When an intermediate of the gas-phase protolysis Co(EtCp)2 + HI → Co(EtCp)I + EtCpH (doublet, whose only reacting bonds are the old Co-C and the new H-C; EtCpH: 1-ethylcyclopentadiene) is calculated with PBE0-D3(BJ)//ωB97X-D3(BJ) (remark: not checked against measurements), the enthalpy at 298 K relative to the separated reactants is 24.4 kJ/mol.

When a C atom (in C5H9N2, which has no bond to the surface; bonded to 3 H and N; C-N 1.45 Å) of reacted 1,3-dimethylimidazol-2-ylidene (turned into C5H9N2 (with H from the slab, with no bond to the surface)) on amorphous SiO<sub>2</sub> terminated with 2.1 OSiMe3 and 2.1 OH per nm² (at a coverage of 0.69/nm²) is calculated with HSE06 ΔSCF on r2SCAN+rVV10 geometries (remark: its lab check passed, but had no case like this; one small patch, and a learned potential made the glass; the surface is metastable, as it has a lower form; other products may be lower), the core-level C 1s binding energy (from the vacuum level of the adsorbate-free surface, calibrated to one measured line) is 292.39 eV.

We ran HSE06 hybrid DFT on the complex formed by an interstitial hydrogen atom and an interstitial fluorine atom in c-In<sub>2</sub>O<sub>3</sub> (total spin moment of 1 μB in the +1 charge state and 0 μB in the 0 charge state) (remark: such barriers missed their lab check, and real ones can be far lower) and found that its classical capture barrier from the configuration-coordinate curves (electron capture at charge +1) is 0.29 eV.

When the gas-phase protolysis GeCl4 + H2O2 → GeCl3OOH + HCl is calculated with transition-state theory with Eckart tunneling on CCSD(T)//ωB97X-D3(BJ) (remark: the same calculation in ωB97M-V missed its lab check on rates; its basis overbinds saddles with such heavy atoms, so the barrier is probably too low), the log10 of the rate constant in cm³ molecule⁻¹ s⁻¹ (100 °C, high-pressure limit) is -28.1, the log10 of the rate constant in cm³ molecule⁻¹ s⁻¹ (200 °C, high-pressure limit) is -25.1, the log10 of the rate constant in cm³ molecule⁻¹ s⁻¹ (300 °C, high-pressure limit) is -23.0 and the log10 of the rate constant in cm³ molecule⁻¹ s⁻¹ (400 °C, high-pressure limit) is -21.6.

We ran LAK on r2SCAN geometries on a Zn atom (with a share of the trapped electrons; neighbours O at 1.93, 2.03 and 2.07 Å; nearest metal Zn at 2.40 Å; 1.83 Å from the defect) at an O vacancy (charge 0; the missing O was bonded to 1 Ga and 3 Zn; nearest metals Zn at 1.7 Å, Zn at 1.8 Å, Zn at 1.9 Å, Ga at 3.0 Å and Zn at 3.2 Å) in amorphous Ga-Zn oxide (Ga:Zn = 1:2) (remark: such values missed their lab check; a learned potential made the glass; includes a lasting rearrangement of the glass; the sign means little, as η is near 1) and found that its quadrupole coupling C_Q of ⁶⁷Zn is -19.0 MHz and its field-gradient asymmetry η is 0.99.

We ran r2SCAN on HSE06 geometries on W on Si's site in zinc-blende SiGe (F-43m) (an ordered alloy, charge 0, spin 1, about Td symmetry, nucleus: W with 4 Ge at 2.48 to 2.49 Å, part of the defect and with the most spin) and found that its net spin on the atom (in its Voronoi cell) is 1.686 electrons.

When a foreign Mn atom on the (111) crystal face of Ir (Fm-3m) (unreconstructed vicinal (332), close-packed B-type steps (triangular microfacet), terrace width 12.5 Å, one Mn per 8.1 Å of step length, Mn adatom at an hcp terrace site) is calculated with DFT (PBEsol) (remark: converged only to about 0.04 eV), the change in the work function from the clean surface's is -0.69 eV.

When the complex formed by an interstitial nitrogen atom and nitrogen substituting for carbon in 4H-SiC (P6<sub>3</sub>mc) (at the k site of C, total magnetic moment 0 μ_B for q = +2 and 1 μ_B for q = +1) is calculated with HISS (remark: the pair isn't bound at some charges; such barriers missed their lab check, and real ones can be far lower), the classical capture barrier from the configuration-coordinate curves (hole capture at charge +1) is 0.00 eV and the Marcus capture barrier (hole capture at charge +1) is 0.00 eV.

When boron substituting for bismuth in BiSbTe<sub>3</sub> (P2/m) (ordered structure, atoms exchanged with the bulk elements) is calculated with r2SCAN+rVV10 with HSE06 band edges (remark: an unsure finite-size correction; not checked against measurements), the formation energy with Fermi level in mid gap is 2.24 eV and the most stable charge with Fermi level in mid gap is 0.00 e.

When Co (P6<sub>3</sub>/mmc) ((0001)[1-100] shear superimposed on a constant hydrostatic tensile stress of 2 GPa, other stress components relaxed, stress and strain relative to the hydrostatic state) is calculated with DFT (PBEsol), the lowest phonon frequency (over a small supercell's wavevectors without the translations, negative if imaginary, at 8.8% shear strain) is 1.59 THz.

When a surface O atom (bonded to 3 Hf, and to Al of the adsorbate; 3.1 Å below the adsorbate-free surface's top heavy atom) beside intact adsorbed AlMe3 on amorphous HfO<sub>2</sub> with 6.7 F atoms/nm² (at a coverage of 0.84/nm²) is calculated with PBEsol ΔSCF on r2SCAN+rVV10 geometries (remark: its lab check passed, but had no case like this; one small patch, and a learned potential made the glass; the surface is metastable, as it has a lower form), the core-level O 1s binding energy (from the vacuum level of the adsorbate-free surface, calibrated to one measured line) is 536.62 eV and the core-level O 1s binding-energy shift (relative to the substrate's own line) is 0.84 eV.

We ran r2SCAN molecular dynamics on a recoiling P atom in GaP (F-43m) (bonded to 4 Ga, 144-atom cell at 0 K, kicked about 3° off [100], 52° from pointing at a bonded neighbour, on a line that passes 1.8 Å from the Ga atom 4.2 Å ahead) and found that its farthest excursion of the struck atom (after a recoil of 6.91 eV) is 1.37 Å, its farthest excursion of the struck atom (after a recoil of 9.95 eV) is 2.33 Å, its farthest excursion of the struck atom (after a recoil of 11.9 eV) is 2.89 Å, its farthest excursion of the struck atom (after a recoil of 13.1 eV) is 4.66 Å and its farthest excursion of the struck atom (after a recoil of 14.3 eV) is 5.08 Å.

We ran DFT-LDA on polar orthorhombic Hf<sub>0.5</sub>Zr<sub>0.5</sub>O<sub>2</sub> (space group Pca2_1) with 6.25% of the cations replaced by Y and 3.12% of the anions replaced by H (stress-free, one Hf<sub>15</sub>Zr<sub>15</sub>Y<sub>2</sub>O<sub>62</sub>H<sub>2</sub> SQS, monodomain, 1 = long axis, 3 = polarization direction with fluorite as the nonpolar reference) (remark: not checked against measurements) and found that its elastic constant C11 is 397 GPa, its elastic constant C22 is 394 GPa, its elastic constant C33 is 380 GPa, its elastic constant C23 is 135 GPa, its elastic constant C13 is 130 GPa and its elastic constant C12 is 164 GPa.

When the reaction Si-O + H2S → Si-SH + H-O of one molecule with one Si-O bond in HfSiO<sub>4</sub> in the amorphous state (one scissile bond (1.63 Å, chosen for a low TS), attacked Si center bound to 4 O, leaving-group O to 1 Si and 1 Hf at 121° to the scissile bond) is calculated with r2SCAN on r2SCAN+rVV10 geometries (remark: the same calculation in r2SCAN+rVV10 missed its lab check on reaction energies; a learned potential made the glass; other bonds change too; the search is unsure in glasses with a metal), the reaction energy (from the free gas and the empty glass, negative if favourable) is 0.63 eV.

We ran optB88-vdW//rev-vdW-DF2 on the dissociation of adsorbed CH<sub>3</sub>OH into adsorbed CH<sub>3</sub>O and H on Rh(111) at an EtCp precoverage of 1.9 nm⁻² (1.57 nm² surface supercell) (remark: not checked against measurements) and found that its reaction energy (each species adsorbed separately) is 0.00 eV.

We ran PBEsol ΔSCF on r2SCAN+rVV10 geometries on an O atom (in C2H5O; bonded to C, and to Ga of the surface; accepting an H bond from O) of the adsorbed product of the step OH* + EtOH → OEt* + H2O on hydroxylated β-Ga<sub>2</sub>O<sub>3</sub>(010) at a terminal OH coverage of 5.8 nm⁻² and a bridging OH coverage of 5.8 nm⁻² (at a coverage of 0.73/nm²) (remark: not checked against measurements; the product may have lower forms) and found that its core-level O 1s binding-energy shift (relative to O bonded to H and C in gaseous EtOH) is -2.68 eV.

When a Zn atom (bonded to 5 O; to 4 O without the defect; 3.79 Å from the defect) at an O vacancy with one H 4.2 Å away (charge -1; as H on metal; the missing O was bonded to 1 In and 3 Zn; the metals nearest to the vacant site are Ga at 1.5 Å, In at 1.8 Å, Zn at 2.5 Å, Zn at 2.6 Å and Zn at 3.3 Å) in a-InGaZnO (In:Ga:Zn = 1:1:4) is calculated with r2SCAN meta-GGA (remark: such values missed their lab check; a learned potential made the glass; metals trap two of the electrons, and in HSE06 such forms are almost never as stable as charge +1), the quadrupole coupling C_Q of ⁶⁷Zn is 15.7 MHz and the field-gradient asymmetry η is 0.52.

When an interstitial lithium atom in VN (P-6m2) is calculated with RPBE on r2SCAN geometries (remark: not checked against measurements), the solution energy (against bulk Li) is 3.34 eV.

We ran DFT (PBEsol) on the band of the antisymmetric Sn-H stretch of SnH3 bonded to Ge (one mode per cell) at the reacting site after the step SnH4(g) → SnH3* + H* (at neighbouring atoms of two dimers in one row (bare Ge and bare Ge)) on clean Si(001)-2×1 (2.4 nm² cell) (remark: the product may have lower forms) and found that its mean length of the stretching bonds is 1.711 Å.

We ran RPBE on PBEsol geometries on Mo-site Cr at an edge dislocation with b ∥ ⟨100⟩ in Mo (Im-3m) (slip vector ⟨100⟩ on (011), line sense along ⟨011⟩, one defect per 8.9 Å of dislocation length) (remark: the same calculation in r2SCAN missed its lab check in other metals) and found that its binding energy to the dislocation (positive if they attract) is 0.99 eV.

When the complex formed by nitrogen substituting for oxygen and aluminum substituting for germanium in α-quartz GeO<sub>2</sub> (P3<sub>1</sub>21) (charge 0, spin 1, about C1 symmetry, nucleus: O with 2 Ge at 1.74 Å, 3.05 Å from the atom with the most spin) is calculated with DD-PBE0 on HSE06 geometries, the isotropic ¹⁷O hyperfine coupling a is -3.45 MHz, the axial ¹⁷O hyperfine coupling b (A∥ = a + 2b) is -1.04 MHz, the quadrupole coupling eQVzz/h of ¹⁷O is -7.60 MHz and the net spin on the atom (in its Voronoi cell) is 0.011 electrons.

We ran HSE06 hybrid DFT on an O atom (bonded to 2 Si at 1.60 to 1.75 Å with an angle of 160°; 3.3 Å from the defect's centre; 0.1 Å into the Si from the Si/SiO2 interface at the channel's upper face) at interstitial H (charge -1; 0.9 Å into the Si from the Si/SiO2 interface at the channel's upper face) in a stack of HfO2/SiO2 on Si(001) (remark: one small model of the interface) and found that its intrinsic-atomic-orbital (IAO) charge of O (ground state) is -0.93 e.

We ran CCSD(T)//ωB97X-D3(BJ) on the gas-phase reaction Al(CH3)3 + B(OH)(OSiH3)2 → Al(OB(OSiH3)2)(CH3)2 + CH4 (second reactant: a molecular model of boron's hydroxyl; surface modeled: silica) (remark: not checked against measurements; the new group bends back onto the metal, which a surface may not allow) and found that its reaction enthalpy at 298 K is -179.2 kJ/mol.

We ran PBEsol on HSE06 geometries on Ga on Zr's site next to a vacancy of O in monoclinic ZrO2 (P21/c) (charge -2, spin 1/2, on the O site with 3 Zr at a mean 2.09 Å, about C1 symmetry, nucleus: O with 4 Zr at 2.15 to 2.27 Å, 3.98 Å from the atom with the most spin) and found that its isotropic ¹⁷O hyperfine coupling a is -0.64 MHz, its axial ¹⁷O hyperfine coupling b (A∥ = a + 2b) is -2.67 MHz, its quadrupole coupling eQVzz/h of ¹⁷O is -0.55 MHz and its net spin on the atom (in its Voronoi cell) is 0.033 electrons.